| formula | symmetry | case | theory | remark | formation energy [eV] |
|---|---|---|---|---|---|
| Cd4HgZnSe6 | P3m1 | neutral Se interstitial, 48-atom cell, from the pure elements | r²SCAN+D4+SOC | doubtful: it includes the strain energy of another functional's geometry | 1.35 |
| AsGa<sub>2</sub>Sb | No. 4 | neutral Ga vacancy (next to 3 As, 2 Ga and 1 Sb), 32-atom simulation cell, with respect to the elemental phases | DFT-PBEsol | - | 0.57 |
| Hf2PdAl3 | P63/mmc | neutral Pd-on-Al antisite, 36-atom cell, from the pure elements | DFT-r2SCAN | - | -0.21 |
| OPb | No. 87 | neutral O vacancy, 24-site supercell, μ_Pb at the Pb-rich limit | DFT-HSE06 | doubtful: it includes the strain energy of another functional's geometry | 1.09 |